Simulation summary

Task: estimate the r²SCAN with HSE06 band edges result for a N vacancy (V_{N}) in pyrite-type platinum dinitride (remark: further charges may be stable).
Answer: transition level above valence band (+1/0) 0.78 eV, transition level below conduction band (+1/0) 1.67 eV, transition level above valence band (0/-1) 1.35 eV and transition level below conduction band (0/-1) 1.10 eV

Q: What does r2SCAN give for a neutral As vacancy (V_{As}) in Nb2CAs MAX phase (arsenic chemical potential at its upper limit)?
A: The unrelaxed formation energy is 2.57 eV and the change of net moment is 0.0 μB.

Q: What does r2SCAN give for the (001) surface of Zn5TeSe4 (I-4m2) (ending in half a plane of Zn over Se, Zn, Se, Zn, Se, Zn and Te, from the bulk band edges)?
A: The ionization potential is 5.38 eV.

Q: What does r²SCAN with HSE06 band edges give for a Ge vacancy (V_{Ge}) in SrGeO3 (strontium metagermanate) (P-1, no. 2) (2i site at (0.25, 0.79, 0.71))?
A: The unpaired electrons (charge +2) is 0.00, the unpaired electrons (charge +1) is 1, the unpaired electrons (charge 0) is 0.00, the unpaired electrons (charge -1) is 1, the unpaired electrons (charge -2) is 0.00 and the unpaired electrons (charge -3) is 1.

Q: What does r2SCAN give for the (100) surface of Sr8PtSi2O14 (C2) (ending in O over O and Sr)?
A: The outer atoms move out from slab middle (O) is -0.34 Å.

Q: What does r²SCAN+rVV10 with HSE06 band edges give for a S vacancy (V_{S}) in rock-salt barium sulphide (Fm-3m, no. 225) (remark: further charges may be stable)?
A: The transition level above valence band (+2/+1) is 1.73 eV, the transition level below conduction band (+2/+1) is 1.39 eV, the transition level above valence band (+1/0) is 3.09 eV and the transition level below conduction band (+1/0) is 0.03 eV.

Q: What does DD-RSH-CAM give for Sn on the Sr site (Sn_{Sr}) in Sr2SnS4 (Ama2, no. 40) (Wyckoff 4b, (x, y, z) = (0.25, 0.19, 0.46)) (remark: further charges may be stable)?
A: The transition level above valence band (+2/0) is 1.35 eV and the transition level below conduction band (+2/0) is 2.97 eV.

Q: What does r²SCAN with HSE06 band edges give for Mg incorporated on the Al sublattice (Mg_{Al}) in La3BeAlS7 (P6_3, no. 173) (at the chemical potential limit most favorable to the defect)?
A: The formation energy with Fermi level at valence band top (charge +1) is 1.42 eV, the formation energy with Fermi level at valence band top (charge 0) is 0.83 eV and the formation energy with Fermi level at valence band top (charge -1) is 0.87 eV.

Q: What does HSE06 give for a (1 0 0)-oriented surface of orthorhombic silicon(IV) selenide (terminated by Se over Si, from the bulk band edges)?
A: The electron affinity is 3.59 eV.

Task: estimate the r2SCAN result for a (1 1 0)-oriented surface of stannite copper zinc tin selenide (terminated by Cu2Se2 over ZnSnSe2 and, on the other side, terminated by ZnSnSe2 over Cu2Se2).
Answer: mean surface energy 0.45 J/m² and mean tensile surface stress averaged over directions 0.6 N/m

Q: What does HSE06 give for a (1 0 0)-oriented surface of LaV(PO4)2 (C2, no. 5) (terminated by O over O, from the bulk band edges)?
A: The ionization potential is 8.42 eV.

Task: estimate the r2SCAN result for Sn in dilute solid solution in SrCo2Al9 (P6/mmm, no. 191) (remark: it replaces Al; with a chemical potential of -0.35 eV for the replaced atom).
Answer: heat of solution from its element 0.02 eV

Task: estimate the r²SCAN+rVV10 result for a (2 1 0)-oriented surface of ordered Mg0.75Hg0.25Se (P-43m, no. 215) (terminated by a half-occupied layer of Mg over Se, Mg (out of MgHg) and Se, from the bulk band edges).
Answer: electron affinity 4.87 eV

Task: estimate the r²SCAN with HSE06 band edges result for Mn incorporated on the Mg sublattice (Mn_{Mg}) in zinc-blende magnesium sulphide.
Answer: transition level above valence band (+1/0) 0.72 eV and transition level below conduction band (+1/0) 3.81 eV

Task: estimate the r²SCAN with HSE06 band edges result for Sc incorporated on the Hf sublattice (Sc_{Hf}) in Ag2HfF6 (P-62m, no. 189) (remark: further charges may be stable).
Answer: emission width at 300 K (electron capture at charge 0) 0.73 eV

Q: What does r2SCAN give for a (2 0 -1)-oriented surface of Ba3Zn4Si2 (C2/m, no. 12) (terminated by Zn over Ba)?
A: The surface energy is 0.76 J/m2.

Q: What does HSE06 give for the Cu–Be complex (Cu_{Ga}–Be_{Ga}) in GaAs (gallium(III) arsenide) (remark: shallow levels aren't counted)?
A: The highest stable charge is 0 e and the lowest stable charge is -3 e.

Q: What does r²SCAN+rVV10 with HSE06 band edges give for Sb on the Si site (Sb_{Si}) in chalcopyrite ZnSiSb2 (remark: further charges may be stable)?
A: The emission width at 300 K (hole capture at charge 0) is 0.19 eV.

Q: What does r2SCAN give for dilute Ti incorporated on the Ru sublattice (Ti_{Ru}) in rutile-type ruthenium oxide (remark: with a chemical potential of -1.38 eV for the replaced atom)?
A: The heat of solution from its element is -7.23 eV.

Task: estimate the r2SCAN result for a (1 0 1)-oriented surface of Sr2GaTaO6 (strontium gallium tantalate) (I4/m, no. 87) (terminated by a half-occupied layer of Ga over O).
Answer: theoretical gap at face 2.98 eV

Q: What does r2SCAN give for the N–Hf complex (N_{i}–Hf_{Al}) in AlN (aluminium nitride)?
A: The binding energy (positive if they attract) (Hf_Al(+1) + N_i(+1) → Hf_Al–N_i(+2)) is -0.66 eV, the binding energy (positive if they attract) (Hf_Al(+1) + N_i(0) → Hf_Al–N_i(+1)) is 0.79 eV, the binding energy (positive if they attract) (Hf_Al(+1) + N_i(-1) → Hf_Al–N_i(0)) is 1.62 eV and the binding energy (positive if they attract) (Hf_Al(+1) + N_i(-3) → Hf_Al–N_i(-2)) is 2.93 eV.

Q: What does r²SCAN with HSE06 band edges give for N incorporated on the S sublattice (N_{S}) in wurtz-stannite Cu2HgSiS4 (Wyckoff position 2a (0, 0.36, 0.09)) (remark: further charges may be stable)?
A: The transition level above valence band (0/-1) is 0.52 eV and the transition level below conduction band (0/-1) is 1.12 eV.

Q: What does r2SCAN give for θ-Fe4Al13 (C2/m, no. 12)?
A: The formation energy is -0.22 eV/atom.

Task: estimate the r²SCAN+rVV10 with HSE06 band edges result for a Hg vacancy (V_{Hg}) in CsLiHgS2 (Cmme, no. 67).
Answer: transition level above valence band (+1/0) 0.59 eV, transition level below conduction band (+1/0) 2.90 eV, transition level above valence band (0/-2) 1.61 eV and transition level below conduction band (0/-2) 1.88 eV